Calculated properties

- gaseous BMe3(OMe2), name: (dimethyl ether)trimethylboron: G0W0@ωB97X-D3(BJ)//ωB97X-D3(BJ) binding energy of occupied level 7 counted down from the HOMO, degenerate levels counted once 14.1 eV, binding energy of occupied level 8 counted down from the HOMO, degenerate levels counted once 14.4 eV, binding energy of occupied level 9 counted down from the HOMO, degenerate levels counted once 14.9 eV, binding energy of occupied level 10 counted down from the HOMO, degenerate levels counted once 15.0 eV, binding energy of occupied level 11 counted down from the HOMO, degenerate levels counted once 17.1 eV, binding energy of occupied level 12 counted down from the HOMO, degenerate levels counted once 17.1 eV